Relaxed structures from a DFT study of InMe3 adsorbed on GaN(0001), with three F for every four top Ga atoms

They can include metastable forms and reference structures, such as a clean host or a free molecule. Learned potentials proposed many of the starting structures, and made any amorphous part.

A slab (C3F9Ga48H18InN48), relaxed in r2SCAN+rVV10 with the first 57 atoms held:
127
Lattice="11.0056 0 0 -5.5028 9.5311 0 0 0 32" pbc="T T F"
H 1.827 0.012 5
H -0.903 1.589 5
H 1.827 3.165 5
H 7.33 3.189 5
H 4.599 4.766 5
H 7.33 6.342 5
H 1.827 6.366 5
H -0.903 7.943 5
H 1.827 9.519 5
N 7.339 0.003 6.02
N 4.586 1.589 5.953
N 10.085 1.589 6.02
N 1.836 3.18 6.02
N 7.339 3.174 6.02
N -0.917 4.766 5.953
N 4.582 4.766 6.02
N -3.667 6.357 6.02
N 1.836 6.351 6.02
N -0.921 7.943 6.02
N 4.586 7.943 5.953
N -3.667 9.528 6.02
Ga 3.708 0.068 6.603
Ga 0.917 1.589 6.64
Ga 6.341 1.589 6.603
Ga 3.708 3.109 6.603
Ga -1.795 3.245 6.603
Ga 0.839 4.766 6.603
Ga 6.42 4.766 6.64
Ga -1.795 6.286 6.603
Ga 3.708 6.422 6.603
Ga 0.917 7.943 6.64
Ga 6.341 7.943 6.603
Ga 3.708 9.463 6.603
N 3.668 0 8.559
N 9.171 0 8.559
N 0.917 1.589 8.559
N 6.42 1.589 8.559
N -1.834 3.177 8.559
N 3.668 3.177 8.559
N 0.917 4.766 8.559
N 6.42 4.766 8.559
N -1.834 6.354 8.559
N 3.668 6.354 8.559
N -4.586 7.943 8.559
N 0.917 7.943 8.559
Ga 1.834 0 9.197
Ga 7.337 0 9.197
Ga -0.917 1.589 9.197
Ga 4.586 1.589 9.197
Ga 1.834 3.177 9.197
Ga 7.337 3.177 9.197
Ga -0.917 4.766 9.197
Ga 4.586 4.766 9.197
Ga -3.668 6.354 9.197
Ga 1.834 6.354 9.197
Ga -0.917 7.943 9.197
Ga 4.586 7.943 9.197
N 1.831 0.011 11.134
N 7.339 0.003 11.139
N -0.908 1.588 11.142
N 4.591 1.593 11.14
N 1.833 3.169 11.139
N 7.335 3.177 11.138
N -0.915 4.764 11.147
N 4.585 4.759 11.134
N 7.334 6.352 11.14
N -0.924 7.942 11.138
N 4.586 7.951 11.134
N 1.832 6.349 11.158
Ga 3.662 0.015 11.779
Ga 9.175 0.006 11.805
Ga 0.923 1.592 11.832
Ga 6.42 1.59 11.807
Ga 3.661 3.171 11.816
Ga 9.168 3.167 11.78
Ga 0.916 4.732 11.784
Ga 6.412 4.76 11.788
Ga -1.838 6.35 11.78
Ga 3.696 6.357 11.759
Ga -4.587 7.957 11.78
Ga 0.908 7.962 11.757
N 3.67 0.007 13.71
N 9.171 0.006 13.74
N -1.834 3.177 13.719
N 3.66 3.171 13.737
N 6.403 4.767 13.723
N -1.84 6.346 13.748
N 3.681 6.362 13.718
N 0.901 7.948 13.721
N 6.412 7.951 13.71
N 0.933 1.594 13.764
N 6.437 1.584 13.751
N 0.918 4.748 13.778
Ga 1.848 6.362 14.067
Ga -0.928 4.739 14.308
Ga 7.294 6.362 14.289
Ga -0.937 7.973 14.301
Ga 7.354 0.011 14.415
Ga -0.903 1.583 14.384
Ga 4.59 1.594 14.382
Ga 7.328 3.178 14.37
Ga 4.575 4.743 14.388
Ga 4.59 7.963 14.399
Ga -3.667 9.53 14.384
Ga 1.872 3.137 14.595
F 4.643 1.497 16.134
F -0.962 1.772 16.135
F 7.451 3.43 16.116
F 4.466 4.848 16.135
F -3.652 6.425 16.119
F -0.951 7.871 16.133
F 4.618 7.896 16.145
F 1.79 9.2 16.133
F -3.516 9.339 16.136
H -1.975 4.615 16.18
H -0.328 5.633 16.169
C 1.903 3.196 16.54
C -1.075 5.014 16.677
H 1.036 2.673 16.941
H 2.815 2.7 16.873
H 1.938 4.225 16.902
H -0.603 4.213 17.233
In -2.11 6.709 17.606
H -3.942 8.169 18.76
H -2.362 8.984 18.888
C -2.895 8.045 19.031
H -2.785 7.678 20.046

A slab (C3F9Ga48H18InN48), relaxed in r2SCAN+rVV10 with the first 57 atoms held:
127
Lattice="11.0056 0 0 -5.5028 9.5311 0 0 0 32" pbc="T T F"
H 1.827 0.012 5
H -0.903 1.589 5
H 1.827 3.165 5
H 7.33 3.189 5
H 4.599 4.766 5
H 7.33 6.342 5
H 1.827 6.366 5
H -0.903 7.943 5
H 1.827 9.519 5
N 7.339 0.003 6.02
N 4.586 1.589 5.953
N 10.085 1.589 6.02
N 1.836 3.18 6.02
N 7.339 3.174 6.02
N -0.917 4.766 5.953
N 4.582 4.766 6.02
N -3.667 6.357 6.02
N 1.836 6.351 6.02
N -0.921 7.943 6.02
N 4.586 7.943 5.953
N -3.667 9.528 6.02
Ga 3.708 0.068 6.603
Ga 0.917 1.589 6.64
Ga 6.341 1.589 6.603
Ga 3.708 3.109 6.603
Ga -1.795 3.245 6.603
Ga 0.839 4.766 6.603
Ga 6.42 4.766 6.64
Ga -1.795 6.286 6.603
Ga 3.708 6.422 6.603
Ga 0.917 7.943 6.64
Ga 6.341 7.943 6.603
Ga 3.708 9.463 6.603
N 3.668 0 8.559
N 9.171 0 8.559
N 0.917 1.589 8.559
N 6.42 1.589 8.559
N -1.834 3.177 8.559
N 3.668 3.177 8.559
N 0.917 4.766 8.559
N 6.42 4.766 8.559
N -1.834 6.354 8.559
N 3.668 6.354 8.559
N -4.586 7.943 8.559
N 0.917 7.943 8.559
Ga 1.834 0 9.197
Ga 7.337 0 9.197
Ga -0.917 1.589 9.197
Ga 4.586 1.589 9.197
Ga 1.834 3.177 9.197
Ga 7.337 3.177 9.197
Ga -0.917 4.766 9.197
Ga 4.586 4.766 9.197
Ga -3.668 6.354 9.197
Ga 1.834 6.354 9.197
Ga -0.917 7.943 9.197
Ga 4.586 7.943 9.197
N 1.833 0.006 11.142
N 7.342 0.001 11.138
N -0.913 1.591 11.145
N 4.587 1.584 11.138
N 1.829 3.17 11.134
N 7.341 3.178 11.141
N -0.926 4.766 11.131
N 4.593 4.763 11.138
N 1.83 6.357 11.148
N 7.336 6.352 11.144
N -0.92 7.942 11.141
N 4.587 7.948 11.138
Ga 3.665 0 11.803
Ga 9.177 0.004 11.805
Ga 0.916 1.587 11.816
Ga 6.421 1.587 11.782
Ga -1.825 3.184 11.807
Ga 3.663 3.169 11.776
Ga 0.894 4.747 11.766
Ga 6.428 4.761 11.786
Ga -1.829 6.347 11.808
Ga 3.684 6.359 11.752
Ga -4.585 7.95 11.79
Ga 0.906 7.963 11.772
N 3.672 0 13.744
N 6.426 1.577 13.723
N -1.823 3.197 13.746
N 3.665 3.172 13.705
N 0.892 4.759 13.71
N 6.42 4.75 13.749
N -1.838 6.349 13.74
N 3.671 6.349 13.723
N 6.41 7.946 13.727
N 0.917 7.952 13.737
N 3.68 9.526 13.742
N 0.922 1.599 13.758
Ga 1.821 6.341 14.078
Ga 7.358 3.143 14.305
Ga 4.567 4.744 14.304
Ga -3.668 6.374 14.302
Ga 1.835 0.003 14.401
Ga 7.357 0.003 14.398
Ga -0.913 1.592 14.392
Ga 4.58 1.583 14.363
Ga 1.839 3.183 14.382
Ga -0.934 7.941 14.396
Ga 4.592 7.955 14.402
Ga -0.915 4.783 14.556
F 7.319 0.046 16.149
F 9.963 1.663 16.147
F 4.695 1.841 16.11
F 1.947 3.511 16.108
H 7.937 3.997 16.121
F 4.629 4.839 16.135
F 7.216 6.286 16.139
F 4.527 7.7 16.144
F -0.829 7.851 16.144
F -3.688 9.458 16.148
H 6.298 2.933 16.167
C -0.773 4.862 16.503
C 7.221 3.333 16.618
H 0.175 5.341 16.754
H -0.764 3.859 16.928
H -1.561 5.48 16.932
H 7.752 2.536 17.131
In 6.217 4.991 17.618
H 5.135 7.161 18.553
C 5.491 6.293 19.106
H 4.677 5.815 19.645
H 6.292 6.568 19.787

A slab (C3F9Ga48H18InN48), relaxed in r2SCAN+rVV10 with the first 57 atoms held:
127
Lattice="11.0056 0 0 -5.5028 9.5311 0 0 0 32" pbc="T T F"
H 1.827 0.012 5
H -0.903 1.589 5
H 1.827 3.165 5
H 7.33 3.189 5
H 4.599 4.766 5
H 7.33 6.342 5
H 1.827 6.366 5
H -0.903 7.943 5
H 1.827 9.519 5
N 7.339 0.003 6.02
N 4.586 1.589 5.953
N 10.085 1.589 6.02
N 1.836 3.18 6.02
N 7.339 3.174 6.02
N -0.917 4.766 5.953
N 4.582 4.766 6.02
N -3.667 6.357 6.02
N 1.836 6.351 6.02
N -0.921 7.943 6.02
N 4.586 7.943 5.953
N -3.667 9.528 6.02
Ga 3.708 0.068 6.603
Ga 0.917 1.589 6.64
Ga 6.341 1.589 6.603
Ga 3.708 3.109 6.603
Ga -1.795 3.245 6.603
Ga 0.839 4.766 6.603
Ga 6.42 4.766 6.64
Ga -1.795 6.286 6.603
Ga 3.708 6.422 6.603
Ga 0.917 7.943 6.64
Ga 6.341 7.943 6.603
Ga 3.708 9.463 6.603
N 3.668 0 8.559
N 9.171 0 8.559
N 0.917 1.589 8.559
N 6.42 1.589 8.559
N -1.834 3.177 8.559
N 3.668 3.177 8.559
N 0.917 4.766 8.559
N 6.42 4.766 8.559
N -1.834 6.354 8.559
N 3.668 6.354 8.559
N -4.586 7.943 8.559
N 0.917 7.943 8.559
Ga 1.834 0 9.197
Ga 7.337 0 9.197
Ga -0.917 1.589 9.197
Ga 4.586 1.589 9.197
Ga 1.834 3.177 9.197
Ga 7.337 3.177 9.197
Ga -0.917 4.766 9.197
Ga 4.586 4.766 9.197
Ga -3.668 6.354 9.197
Ga 1.834 6.354 9.197
Ga -0.917 7.943 9.197
Ga 4.586 7.943 9.197
N 4.603 1.586 11.119
N 10.08 1.584 11.142
N 1.812 3.174 11.099
N 7.322 3.174 11.145
N -0.951 4.767 11.125
N 4.604 4.769 11.128
N 1.859 6.358 11.143
N -0.895 7.929 11.145
N 1.844 0.014 11.151
N 7.323 6.365 11.16
N 4.601 7.944 11.165
N 1.821 9.527 11.167
Ga 3.658 3.172 11.687
Ga 0.891 4.767 11.703
Ga 3.702 0.003 11.764
Ga 0.907 1.604 11.773
Ga 6.413 1.599 11.849
Ga 9.146 3.173 11.797
Ga 6.43 4.758 11.833
Ga 3.702 6.343 11.801
Ga -1.847 6.36 11.799
Ga 0.931 7.924 11.827
Ga -4.57 7.967 11.836
Ga 3.66 9.525 11.801
N 3.602 3.17 13.568
N 0.855 4.757 13.604
N 3.752 0.003 13.69
N 0.899 1.65 13.734
N 9.135 3.167 13.73
N -1.853 6.364 13.743
N 3.659 9.524 13.749
N 6.381 1.596 13.811
N 6.421 4.762 13.778
N 3.739 6.314 13.783
N 0.967 7.856 13.817
N -4.536 8.04 13.83
Ga 1.949 0.142 14.309
Ga 10.063 1.598 14.299
Ga 1.849 3.259 14.282
Ga 4.584 4.627 14.344
Ga -0.947 4.76 14.302
Ga 1.891 6.204 14.276
Ga 4.51 1.682 14.385
Ga -3.677 6.371 14.413
Ga -0.902 7.926 14.387
Ga 4.606 7.959 14.412
Ga 1.815 9.521 14.393
Ga 7.323 3.18 14.59
F 2.741 1.379 15.648
F 2.431 4.684 15.614
F 4.9 3.241 15.712
F -0.593 4.705 16.046
F -0.716 1.517 16.133
F -1.04 8.145 16.131
F 7.331 0.024 16.164
F 7.258 6.272 16.172
F 4.494 7.888 16.175
C 7.668 3.155 16.535
H 8.656 3.598 16.691
H 7.578 2.1 16.82
H 6.933 3.743 17.079
H 0.696 3.546 18.006
H 3.479 8.835 18.044
In 9.636 1.865 18.23
H -0.709 4.448 18.581
H 7.589 0.186 18.697
C -0.141 3.529 18.703
C 8.668 0.06 18.761
H 0.22 3.437 19.726
H 3.457 9.315 19.774

A slab (C3F9Ga48H18InN48), relaxed in r2SCAN+rVV10 with the first 57 atoms held:
127
Lattice="11.0056 0 0 -5.5028 9.5311 0 0 0 32" pbc="T T F"
H 1.827 0.012 5
H -0.903 1.589 5
H 1.827 3.165 5
H 7.33 3.189 5
H 4.599 4.766 5
H 7.33 6.342 5
H 1.827 6.366 5
H -0.903 7.943 5
H 1.827 9.519 5
N 7.339 0.003 6.02
N 4.586 1.589 5.953
N 10.085 1.589 6.02
N 1.836 3.18 6.02
N 7.339 3.174 6.02
N -0.917 4.766 5.953
N 4.582 4.766 6.02
N -3.667 6.357 6.02
N 1.836 6.351 6.02
N -0.921 7.943 6.02
N 4.586 7.943 5.953
N -3.667 9.528 6.02
Ga 3.708 0.068 6.603
Ga 0.917 1.589 6.64
Ga 6.341 1.589 6.603
Ga 3.708 3.109 6.603
Ga -1.795 3.245 6.603
Ga 0.839 4.766 6.603
Ga 6.42 4.766 6.64
Ga -1.795 6.286 6.603
Ga 3.708 6.422 6.603
Ga 0.917 7.943 6.64
Ga 6.341 7.943 6.603
Ga 3.708 9.463 6.603
N 3.668 0 8.559
N 9.171 0 8.559
N 0.917 1.589 8.559
N 6.42 1.589 8.559
N -1.834 3.177 8.559
N 3.668 3.177 8.559
N 0.917 4.766 8.559
N 6.42 4.766 8.559
N -1.834 6.354 8.559
N 3.668 6.354 8.559
N -4.586 7.943 8.559
N 0.917 7.943 8.559
Ga 1.834 0 9.197
Ga 7.337 0 9.197
Ga -0.917 1.589 9.197
Ga 4.586 1.589 9.197
Ga 1.834 3.177 9.197
Ga 7.337 3.177 9.197
Ga -0.917 4.766 9.197
Ga 4.586 4.766 9.197
Ga -3.668 6.354 9.197
Ga 1.834 6.354 9.197
Ga -0.917 7.943 9.197
Ga 4.586 7.943 9.197
N 4.591 1.591 11.133
N 10.087 1.587 11.139
N 7.335 3.174 11.137
N -0.924 4.767 11.139
N 4.586 4.77 11.138
N 7.333 6.348 11.134
N 1.834 6.358 11.139
N -0.912 7.946 11.14
N 4.583 7.948 11.144
N -3.661 9.527 11.138
N 1.833 9.529 11.144
N 1.835 3.175 11.154
Ga 3.684 0.014 11.796
Ga 9.166 0.003 11.809
Ga 0.909 1.569 11.761
Ga 6.415 1.587 11.815
Ga 3.695 3.172 11.782
Ga 9.166 3.175 11.797
Ga 0.904 4.782 11.765
Ga 6.419 4.757 11.785
Ga -1.839 6.359 11.776
Ga 3.668 6.359 11.8
Ga 0.921 7.945 11.803
Ga 6.418 7.937 11.776
N 3.688 0.016 13.73
N 0.928 1.565 13.73
N 6.404 1.589 13.739
N 3.679 3.177 13.741
N 9.172 3.172 13.73
N 0.902 4.765 13.732
N 6.407 4.755 13.722
N -1.848 6.356 13.721
N 3.663 6.368 13.735
N -4.575 7.934 13.721
N 0.915 7.93 13.747
N 9.173 0.014 13.756
Ga 1.839 3.176 14.086
Ga 7.317 6.319 14.307
Ga -0.915 7.946 14.308
Ga -3.641 9.513 14.307
Ga 7.325 0.011 14.39
Ga 10.079 1.597 14.409
Ga 7.331 3.158 14.377
Ga -0.935 4.751 14.375
Ga 4.576 4.783 14.383
Ga 1.841 6.359 14.409
Ga 4.575 7.954 14.372
Ga 4.605 1.589 14.564
F -0.587 1.778 16.123
F 7.372 3.301 16.131
F 4.617 4.795 16.141
F -1.017 4.989 16.125
F 1.804 6.183 16.149
H 6.588 7.058 16.14
F -1.096 7.973 16.147
F 4.849 7.969 16.121
F 1.766 9.497 16.144
H -2.703 6.038 16.151
F -3.531 9.422 16.151
C 4.547 1.682 16.505
C -3.657 6.39 16.577
H 5.16 2.52 16.833
H 4.962 0.765 16.922
H 3.525 1.832 16.861
H 6.851 5.558 17.065
In -2.704 8.007 17.649
H 3.065 0.596 19.223
H -0.929 9.177 19.227
C -2.014 9.128 19.297
H -2.314 8.656 20.229

A slab (C3F9Ga48H18InN48), relaxed in r2SCAN+rVV10 with the first 57 atoms held:
127
Lattice="11.0056 0 0 -5.5028 9.5311 0 0 0 32" pbc="T T F"
H 1.827 0.012 5
H -0.903 1.589 5
H 1.827 3.165 5
H 7.33 3.189 5
H 4.599 4.766 5
H 7.33 6.342 5
H 1.827 6.366 5
H -0.903 7.943 5
H 1.827 9.519 5
N 7.339 0.003 6.02
N 4.586 1.589 5.953
N 10.085 1.589 6.02
N 1.836 3.18 6.02
N 7.339 3.174 6.02
N -0.917 4.766 5.953
N 4.582 4.766 6.02
N -3.667 6.357 6.02
N 1.836 6.351 6.02
N -0.921 7.943 6.02
N 4.586 7.943 5.953
N -3.667 9.528 6.02
Ga 3.708 0.068 6.603
Ga 0.917 1.589 6.64
Ga 6.341 1.589 6.603
Ga 3.708 3.109 6.603
Ga -1.795 3.245 6.603
Ga 0.839 4.766 6.603
Ga 6.42 4.766 6.64
Ga -1.795 6.286 6.603
Ga 3.708 6.422 6.603
Ga 0.917 7.943 6.64
Ga 6.341 7.943 6.603
Ga 3.708 9.463 6.603
N 3.668 0 8.559
N 9.171 0 8.559
N 0.917 1.589 8.559
N 6.42 1.589 8.559
N -1.834 3.177 8.559
N 3.668 3.177 8.559
N 0.917 4.766 8.559
N 6.42 4.766 8.559
N -1.834 6.354 8.559
N 3.668 6.354 8.559
N -4.586 7.943 8.559
N 0.917 7.943 8.559
Ga 1.834 0 9.197
Ga 7.337 0 9.197
Ga -0.917 1.589 9.197
Ga 4.586 1.589 9.197
Ga 1.834 3.177 9.197
Ga 7.337 3.177 9.197
Ga -0.917 4.766 9.197
Ga 4.586 4.766 9.197
Ga -3.668 6.354 9.197
Ga 1.834 6.354 9.197
Ga -0.917 7.943 9.197
Ga 4.586 7.943 9.197
N -0.917 1.588 11.145
N 1.848 3.139 11.117
N 7.347 3.183 11.145
N -0.914 4.763 11.112
N 4.553 4.777 11.135
N 1.821 6.376 11.136
N 7.332 6.357 11.129
N -0.923 7.96 11.131
N -3.672 9.516 11.147
N 7.335 0.006 11.158
N 4.608 1.589 11.157
N 4.596 7.933 11.175
Ga 0.933 4.739 11.697
Ga 6.392 4.773 11.731
Ga -1.827 6.357 11.733
Ga 3.658 0.013 11.822
Ga 0.92 1.565 11.811
Ga 6.437 1.602 11.83
Ga -1.813 3.188 11.783
Ga 3.673 3.167 11.795
Ga 3.639 6.361 11.815
Ga -4.567 7.936 11.846
Ga 0.892 7.962 11.805
Ga 3.671 9.529 11.801
N 0.951 4.697 13.588
N 6.342 4.78 13.64
N -1.815 6.346 13.647
N 0.915 1.549 13.735
N 3.676 3.169 13.736
N 3.682 9.523 13.746
N 3.662 0.031 13.751
N 6.494 1.654 13.825
N -1.778 3.232 13.756
N 3.568 6.364 13.811
N -4.547 7.883 13.841
N 0.862 7.976 13.764
Ga 1.836 3.138 14.323
Ga 7.393 3.323 14.292
Ga -0.825 4.85 14.302
Ga -3.605 6.243 14.307
Ga 1.672 6.319 14.293
Ga 4.584 7.927 14.347
Ga 7.358 0.005 14.417
Ga -0.902 1.594 14.362
Ga 4.608 1.599 14.396
Ga 4.54 4.764 14.368
Ga -0.986 7.947 14.392
Ga 1.857 0.006 14.579
F 7.938 4.827 15.641
F 0.233 5.942 15.644
F -1.782 7.76 15.992
F 9.852 1.698 16.118
F 1.708 3.386 16.069
F 4.812 4.927 16.11
F 4.666 1.61 16.158
F 4.618 7.92 16.181
F 1.878 9.236 16.16
C 1.685 0.229 16.522
H 0.692 0.628 16.75
H 2.425 0.945 16.885
H -3.579 8.796 16.976
H 6.121 5.7 17.826
H -3.426 6.724 17.869
H 8.731 0.222 18.093
In 5.362 8.214 18.229
C 6.623 6.514 18.348
C 9.544 0.221 18.817
H 10.068 1.174 18.771
H 6.796 6.241 19.387
H 9.171 0.043 19.824

A slab (C3F9Ga48H18InN48), relaxed in r2SCAN+rVV10 with the first 57 atoms held:
127
Lattice="11.0056 0 0 -5.5028 9.5311 0 0 0 32" pbc="T T F"
H 1.827 0.012 5
H -0.903 1.589 5
H 1.827 3.165 5
H 7.33 3.189 5
H 4.599 4.766 5
H 7.33 6.342 5
H 1.827 6.366 5
H -0.903 7.943 5
H 1.827 9.519 5
N 7.339 0.003 6.02
N 4.586 1.589 5.953
N 10.085 1.589 6.02
N 1.836 3.18 6.02
N 7.339 3.174 6.02
N -0.917 4.766 5.953
N 4.582 4.766 6.02
N -3.667 6.357 6.02
N 1.836 6.351 6.02
N -0.921 7.943 6.02
N 4.586 7.943 5.953
N -3.667 9.528 6.02
Ga 3.708 0.068 6.603
Ga 0.917 1.589 6.64
Ga 6.341 1.589 6.603
Ga 3.708 3.109 6.603
Ga -1.795 3.245 6.603
Ga 0.839 4.766 6.603
Ga 6.42 4.766 6.64
Ga -1.795 6.286 6.603
Ga 3.708 6.422 6.603
Ga 0.917 7.943 6.64
Ga 6.341 7.943 6.603
Ga 3.708 9.463 6.603
N 3.668 0 8.559
N 9.171 0 8.559
N 0.917 1.589 8.559
N 6.42 1.589 8.559
N -1.834 3.177 8.559
N 3.668 3.177 8.559
N 0.917 4.766 8.559
N 6.42 4.766 8.559
N -1.834 6.354 8.559
N 3.668 6.354 8.559
N -4.586 7.943 8.559
N 0.917 7.943 8.559
Ga 1.834 0 9.197
Ga 7.337 0 9.197
Ga -0.917 1.589 9.197
Ga 4.586 1.589 9.197
Ga 1.834 3.177 9.197
Ga 7.337 3.177 9.197
Ga -0.917 4.766 9.197
Ga 4.586 4.766 9.197
Ga -3.668 6.354 9.197
Ga 1.834 6.354 9.197
Ga -0.917 7.943 9.197
Ga 4.586 7.943 9.197
N 1.843 0.012 11.147
N 4.604 1.582 11.113
N 10.079 1.579 11.143
N 1.809 3.181 11.101
N 7.325 3.18 11.147
N -0.943 4.76 11.129
N 4.606 4.769 11.13
N 1.856 6.354 11.149
N -0.897 7.93 11.137
N 7.332 0.004 11.162
N 7.317 6.365 11.158
N 4.594 7.942 11.174
Ga 3.659 3.168 11.682
Ga 0.893 4.766 11.73
Ga 3.697 0.005 11.754
Ga 0.908 1.605 11.774
Ga 6.414 1.605 11.846
Ga 9.149 3.165 11.807
Ga 6.429 4.758 11.845
Ga 3.7 6.336 11.809
Ga -1.85 6.353 11.769
Ga 0.935 7.937 11.799
Ga -4.575 7.968 11.836
Ga 3.663 9.528 11.824
N 3.609 3.15 13.552
N 0.914 1.643 13.713
N 9.149 3.165 13.74
N 0.857 4.764 13.659
N -1.856 6.359 13.708
N -1.752 9.523 13.685
N 6.384 1.606 13.795
N 6.417 4.77 13.797
N 3.719 6.293 13.805
N 0.957 7.884 13.777
N -4.547 8.037 13.828
N 3.655 9.523 13.782
Ga 1.939 0.139 14.312
Ga 1.86 3.222 14.311
Ga -0.963 4.757 14.275
Ga 1.874 6.249 14.259
Ga -0.905 7.922 14.284
Ga 7.313 0.016 14.399
Ga -0.919 1.598 14.373
Ga 4.518 1.679 14.384
Ga 4.573 4.6 14.352
Ga -3.682 6.377 14.394
Ga 4.599 7.952 14.435
Ga 7.332 3.171 14.629
F 2.796 1.3 15.655
F 4.913 3.219 15.705
F 2.434 4.37 15.689
F -0.58 1.605 16.112
F -0.745 4.979 16.094
F -1.051 7.974 16.116
F -3.514 6.428 16.16
F 4.516 7.752 16.184
F 1.588 9.512 16.157
H 1.654 7.017 16.251
C 7.62 3.176 16.558
H 8.671 3.03 16.805
H 7.04 2.369 17.002
H 7.274 4.131 16.953
C 1.574 6.709 17.31
H 2.115 5.783 17.471
In -0.512 6.513 17.698
H 2.04 7.537 17.842
H -2.966 7.035 18.566
H -2.611 5.313 18.795
C -2.224 6.323 18.919
H -1.98 6.504 19.964

A slab (C3F9Ga48H18InN48), relaxed in r2SCAN+rVV10 with the first 57 atoms held:
127
Lattice="11.0056 0 0 -5.5028 9.5311 0 0 0 32" pbc="T T F"
H 1.827 0.012 5
H -0.903 1.589 5
H 1.827 3.165 5
H 7.33 3.189 5
H 4.599 4.766 5
H 7.33 6.342 5
H 1.827 6.366 5
H -0.903 7.943 5
H 1.827 9.519 5
N 7.339 0.003 6.02
N 4.586 1.589 5.953
N 10.085 1.589 6.02
N 1.836 3.18 6.02
N 7.339 3.174 6.02
N -0.917 4.766 5.953
N 4.582 4.766 6.02
N -3.667 6.357 6.02
N 1.836 6.351 6.02
N -0.921 7.943 6.02
N 4.586 7.943 5.953
N -3.667 9.528 6.02
Ga 3.708 0.068 6.603
Ga 0.917 1.589 6.64
Ga 6.341 1.589 6.603
Ga 3.708 3.109 6.603
Ga -1.795 3.245 6.603
Ga 0.839 4.766 6.603
Ga 6.42 4.766 6.64
Ga -1.795 6.286 6.603
Ga 3.708 6.422 6.603
Ga 0.917 7.943 6.64
Ga 6.341 7.943 6.603
Ga 3.708 9.463 6.603
N 3.668 0 8.559
N 9.171 0 8.559
N 0.917 1.589 8.559
N 6.42 1.589 8.559
N -1.834 3.177 8.559
N 3.668 3.177 8.559
N 0.917 4.766 8.559
N 6.42 4.766 8.559
N -1.834 6.354 8.559
N 3.668 6.354 8.559
N -4.586 7.943 8.559
N 0.917 7.943 8.559
Ga 1.834 0 9.197
Ga 7.337 0 9.197
Ga -0.917 1.589 9.197
Ga 4.586 1.589 9.197
Ga 1.834 3.177 9.197
Ga 7.337 3.177 9.197
Ga -0.917 4.766 9.197
Ga 4.586 4.766 9.197
Ga -3.668 6.354 9.197
Ga 1.834 6.354 9.197
Ga -0.917 7.943 9.197
Ga 4.586 7.943 9.197
N 1.827 0.006 11.128
N 4.582 1.601 11.132
N 10.086 1.589 11.146
N 1.825 3.18 11.133
N -0.916 4.755 11.144
N 4.584 4.768 11.144
N 1.852 6.358 11.135
N 7.33 6.361 11.146
N -0.89 7.915 11.112
N 7.326 0.009 11.152
N 7.326 3.173 11.154
N 4.595 7.943 11.158
Ga -1.817 9.506 11.686
Ga 0.919 1.598 11.781
Ga 6.396 1.589 11.812
Ga 3.651 3.187 11.784
Ga 9.162 3.175 11.787
Ga 0.931 4.783 11.799
Ga 6.413 4.771 11.793
Ga -1.833 6.349 11.772
Ga 3.671 6.357 11.832
Ga 0.937 7.928 11.812
Ga -4.578 7.957 11.815
Ga 3.662 9.525 11.791
N -1.787 9.458 13.574
N 9.155 0 13.733
N 0.915 1.591 13.733
N 3.623 3.182 13.73
N 0.932 4.789 13.723
N 6.421 4.78 13.734
N -1.827 6.34 13.707
N 0.948 7.926 13.739
N 6.334 1.599 13.813
N 9.14 3.164 13.76
N 3.695 6.359 13.775
N -4.532 7.999 13.799
Ga 1.952 0.074 14.288
Ga 4.434 1.545 14.287
Ga 10.089 1.564 14.302
Ga -0.891 4.771 14.276
Ga -0.884 7.915 14.318
Ga 1.803 3.197 14.418
Ga 7.284 3.189 14.36
Ga 4.581 4.759 14.376
Ga -3.646 6.371 14.373
Ga 4.603 7.955 14.402
Ga 1.814 9.513 14.377
Ga 1.854 6.356 14.573
F 3.01 1.137 15.646
F 7.375 0.226 16.137
F -0.88 1.664 16.143
F 1.415 3.298 16.149
F 4.703 4.355 16.102
F -0.948 4.764 16.121
F 7.426 6.165 16.131
F -1.044 8.113 16.064
H 7.755 2.196 16.189
H 7.733 4.18 16.178
F 4.732 8.131 16.151
C 1.884 6.422 16.515
C 7.587 3.188 16.634
H 2.481 7.277 16.835
H 2.324 5.506 16.908
H 0.867 6.538 16.892
H 6.661 3.195 17.2
In -1.437 3.221 17.571
H 0.665 2.398 18.922
H 0.599 4.176 18.934
C 0.027 3.263 19.088
H -0.413 3.24 20.081
